DFT results

With WC, we obtain for a neutral missing scandium atom (11-fold site) in Sc₄RhNi₂ intermetallic (space group R-3m) (28-atom cell, from the pure elements) (remark: doubtful: it includes the strain energy of another functional's geometry) a formation energy E_f of 1.95 eV.